Compound	Space group	Case	Functional	Remark	Result
MgCdSi2As4	I-4	-2.4% uniaxial strain along [110]	GGA-PBEsol	doubtful	static k value 13.9
Ta5V	P4/mmm	-	LDA	-	electronic DOS in a window of about ±0.4 eV centered on the Fermi energy 1.413 states/eV per atom
HfSc2ZnO6	R-3	-	r²SCAN	without LO-TO splitting	highest-frequency Γ mode without LO–TO splitting 662 1/cm
In2CoAgAu2	P-4m2	-	r²SCAN	not the ground state	volume per atom 21.0 Å3/atom
ordered AuGa0.5Al0.5O2	P-6m2	-	GGA-PBEsol	-	G_H 66.67 GPa; Young's modulus (Voigt–Reuss–Hill average) 178.3 GPa; elastic constant C11 282.7 GPa; elastic constant C12 102.5 GPa; elastic constant C13 110.7 GPa; elastic constant C33 481.7 GPa
Ca2RbBO3Br2	R32	-	SevenNet-l3i5 (machine-learned potential)	-	elastic constant C44 2.73 GPa; isotropic Poisson ratio (VRH) 0.287
Al3ZnTi2	R-3m	-	HISS	-	computed electronic band gap 0.00 eV
RbCsSeF6	P3m1	-	r²SCAN	-	lowest zone-center optical phonon frequency (negative if imaginary) 65.54 1/cm
orthorhombic PtSi	Pnma	+2% uniaxial strain along [001]	GGA-PBEsol	-	lowest zone-center optical phonon frequency (negative if imaginary) 17.44 1/cm
Mo3C2	C2/m	-	r²SCAN	-	⟨d⟩ from the Mo site to its 4 NNs 2.139 Å
SnCdK2S4	I-42m	+1.5% biaxial strain in the (110) plane	GGA-PBEsol	-	E(ε) − E(0) 2.105 meV/atom; direction-averaged in-plane stress σ_ip (positive for tension) 0.887 GPa
ordered ScTe0.5S0.5	P63/mmc	-3.6% biaxial strain in the (0001) plane	SCAN	-	electronic DOS in a window of about ±0.2 eV centered on the Fermi energy 0.286 states/eV per atom; E(ε) − E(0) 23.61 meV/atom; direction-averaged in-plane stress σ_ip (positive for tension) -5.073 GPa
ordered Mg1.5Zn0.5SiO4	Cm	+2% uniaxial strain along [001]	rigid-ion Morse (force field)	-	E(ε) − E(0) 2.716 meV/atom; uniaxial stress σ (positive in tension) 4.651 GPa
Zn2LuSrSi2	P-3m1	-	HSE12s	-	electronic DOS in a window of about ±0.2 eV centered on the Fermi energy 0.406 states/eV per atom
Cs2CaH2F2	I4/mmm	at 1 GPa	PBE0+SOC	-	computed direct band gap 5.293 eV
SiSbTe3	R-3	-	MACE-MPA-0+D3(BJ) (machine-learned potential)	-	formation energy -0.09 eV per atom